Computed values

Q: What does DFT-PBEsol give for nickel replacing vanadium (Ni_V) in N4 Ti1 V1 Zr2 in R3m, no. 160 (1 in 4) (remark: doubtful: the cells may differ in a second way, such as a distortion that only some of them made, so their differences needn't come from the stated change)?
A: The substitution energy is 3.04 eV.

Q: What does r2SCAN+D3(BJ)-ATM give for vanadium replacing tellurium in Fr4 O5 Te1 in I4, no. 79 (1 in 4) (remark: doubtful: the cell's symmetry or starting geometry may have kept it from a lower structure)?
A: The substitution energy is -3.46 eV.

Q: What does AM05 give for indium replacing copper (InCu) in L12 AuCu3 (1 in 24) (remark: doubtful: it includes the strain energy of another functional's geometry)?
A: The substitution energy is 0.12 eV.

Task: estimate the PET-OMat-S (machine-learned potential) result for Sn substituting for Sb (next to 4 In) in In5AlP3Sb3 in Cm (1 in 9).
Answer: substitution energy 0.75 eV

Q: What does DFT-PBEsol give for oxygen replacing nitrogen (ON) in Ag1 Ba2 N1 Rh1 in P4/mmm, no. 123 (1 in 6)?
A: The substitution energy is -2.36 eV.

Q: What does DFT-PBEsol give for silicon replacing aluminum (SiAl) in Al4 Ni1 Zn1 in Fddd, no. 70 (1 in 16)?
A: The substitution energy is 0.06 eV.

Task: estimate the BLYP result for cadmium replacing indium (CdIn) in In1 Ir4 Ti3 in P4/mmm, no. 123 (1 in 4) (remark: doubtful: it includes the strain energy of another functional's geometry).
Answer: substitution energy 0.04 eV

Q: What does DFT-PBEsol give for carbon replacing nitrogen (CN) (site 1 of 6) in Al1 In1 N6 Sc4 in P3m1, no. 156 (1 in 24)?
A: The substitution energy is 4.06 eV.

Task: estimate the r2SCAN+SOC result for phosphorus replacing sulfur (PS) (site 2 of 2) in S3 Sc6 Se2 in C2/m, no. 12 (1 in 9).
Answer: substitution energy 0.51 eV

Task: estimate the MACE-MPA-0 (machine-learned potential) result for V substituting for Sn in Ag2FeSnSe4 in Pmn21 (1 in 4).
Answer: substitution energy -0.10 eV

Q: What does hybrid DFT (HSE06) give for Mn substituting for Sc (site 2 of 2) in Ba3Sc4O9 in R-3m (1 in 12)?
A: The substitution energy is 4.66 eV.

Q: What does hybrid DFT (HSE06) give for gadolinium replacing tantalum (GdTa) in alpha-Ta2C in P-3m1, no. 164 (1 in 18) (remark: doubtful: it includes the strain energy of another functional's geometry)?
A: The substitution energy is 3.08 eV.

Q: What does SevenNet-0 (machine-learned potential) give for silver replacing rhodium (AgRh) in Mn1 Rh2 Sc1 in P4/mmm, no. 123 (1 in 16)?
A: The substitution energy is 1.16 eV.

Q: What does DFT (r2SCAN) give for selenium replacing arsenic (SeAs) in Al4 As1 P2 Sb1 in Amm2, no. 38 (1 in 6) (remark: doubtful)?
A: The substitution energy is 0.42 eV.

Q: What does DFT-PBEsol give for Au substituting for Cu (site 2 of 4) in Cu10Sn3 in P63/m (1 in 20)?
A: The substitution energy is -0.01 eV.

Task: estimate the DFT (r2SCAN) result for ruthenium replacing niobium (RuNb) in Eu1 K1 Na1 Nb1 O5 in P4/nmm, no. 129 (1 in 4).
Answer: substitution energy 7.37 eV

Task: estimate the WC result for gold replacing palladium (AuPd) (12-fold site) in P1 Pd3 Sr1 in C2/m, no. 12 (1 in 18) (remark: doubtful: it includes the strain energy of another functional's geometry).
Answer: substitution energy 0.46 eV

Task: estimate the r2SCAN+D3(BJ) result for arsenic replacing copper (AsCu) in chalcopyrite CuBS2 (1 in 10).
Answer: substitution energy 4.11 eV

Q: What does DFT (LDA) give for aluminum replacing zinc (AlZn) in Ir1 Sr1 Zn2 in P63/mmc, no. 194 (1 in 16) (remark: doubtful: it includes the strain energy of another functional's geometry)?
A: The substitution energy is -0.77 eV.

Q: What does OFR2 give for tin replacing cobalt (SnCo) (12-fold site) in Al5 Co2 in P63/mmc, no. 194 (1 in 8) (remark: doubtful: it includes the strain energy of another functional's geometry)?
A: The substitution energy is 4.17 eV.

Q: What does DFT (r2SCAN) give for phosphorus replacing sulfur (PS) (next to 1 Cu and 3 Ti) in Co1 Cu2 S8 Ti3 in R-3m, no. 166 (1 in 16)?
A: The substitution energy is 1.61 eV.

Q: What does hybrid DFT (HSE06) give for Pt substituting for Zr (4-fold site) in Zr3GeO8 in I-42m (1 in 12)?
A: The substitution energy is 10.60 eV.

Task: estimate the PET-OMat-S (machine-learned potential) result for iodine replacing tellurium (ITe) (4-fold site) in Hf3 P1 Te3 in P21/m, no. 11 (1 in 12).
Answer: substitution energy 0.30 eV

Task: estimate the PET-MAD-S 1.6 (machine-learned potential) result for tin replacing gallium (SnGa) in Ga2 Ir2 La1 in I4/mmm, no. 139 (1 in 10).
Answer: substitution energy 0.67 eV

Task: estimate the DFT (r2SCAN) result for magnesium replacing germanium (MgGe) (4-fold site) in Al6 Ge5 in R-3c, no. 167 (1 in 20).
Answer: substitution energy 1.84 eV

Q: What does DFT-PBEsol give for phosphorus replacing nitrogen (PN) (site 1 of 2) in N3 O1 Ti8 in C2/m, no. 12 (1 in 9)?
A: The substitution energy is 3.01 eV.

Q: What does MS-PBEl give for gold replacing zinc (AuZn) (site 1 of 2) in ordered Cd0.4Zn0.6Se in I-4m2, no. 119 (1 in 9) (remark: doubtful: it includes the strain energy of another functional's geometry)?
A: The substitution energy is 2.24 eV.

Q: What does DFT-PBEsol give for N substituting for O (site 12 of 13) in Ta3V3O13 in Cm (1 in 26) (remark: doubtful: it relaxed to a cell whose proportions differ from the given one's by over 8%)?
A: The substitution energy is 2.84 eV.

Q: What does hybrid DFT (HSE06) give for tantalum replacing strontium (TaSr) in Hg1 Pb1 Sr1 in Cmc21, no. 36 (1 in 8)?
A: The substitution energy is 5.15 eV.

Task: estimate the DFT-PBEsol result for sodium replacing vanadium (Na_V) in zircon-type LuVO4 (1 in 6).
Answer: substitution energy 13.38 eV

Q: What does hybrid DFT (HSE06) give for zirconium replacing lanthanum (ZrLa) (site 2 of 2) in Ir2 La6 Rh1 Ru1 in R3, no. 146 (1 in 18)?
A: The substitution energy is 0.49 eV.

Task: estimate the DFT (r2SCAN) result for vanadium replacing titanium in Ag2 Li2 S4 Ti1 in I-42m, no. 121 (1 in 4).
Answer: substitution energy 1.85 eV